First-principles data

DFT (r2SCAN) predicts that NaAg7Ga8Se8S8 (1 0 1) [P1, No. 1] has a surface energy of 0.39 J m⁻². DFT (r2SCAN) gives the (1 1 1) surface of Zr4ZnSi (zirconium zinc silicide) [P4/mcc, No. 124] a surface energy of 1.97 J m⁻². r2SCAN+U gives the (1 0 0) surface of Ba3Ti3O8 (barium titanium oxide) [P-1, No. 2] a CO adsorption energy at a metal or metalloid cation site of -1.80 eV. DFT (r2SCAN) predicts that the (101) surface of MoFeSi [Pnma] has a surface energy of 2.67 J m⁻². DFT (r2SCAN) predicts that Mn5Ge (manganese germanide) [Amm2, No. 38] has a ΔEf of -0.05 eV atom⁻¹. DFT-LDA predicts that the (1 0 0) surface of Ti-V-Rh compound Ti5VRh6 [Immm, No. 71] has a workfunction of 4.64 eV. r2SCAN+rVV10 predicts that Ca3MgTe4 [Pm-3m] has an atomic volume of 30.7 Å³ per atom. DFT (r2SCAN) gives Ta2Sb4O11 [P-1, No. 2] a crystal elongation from the Wulff construction of 1.28, a degree of flatness of the equilibrium particle shape of 1.61, a proportion of the equilibrium particle surface occupied by the dominant facet type of 47 %, a mean surface energy of the equilibrium morphology of 0.316 J m⁻², a ΔEf (5 nm particle) of -2.037 eV atom⁻¹ and an equilibrium morphology sphericity of 0.79.